Simulation summary

Within r2SCAN+U (on a learned potential's structures, which DFT didn't relax again where its forces were small, with any size correction from that potential's own relaxations), MnMg₃O₄ in #139 is found to have a migration energy Em of H_i along the easiest route of 0.432 eV.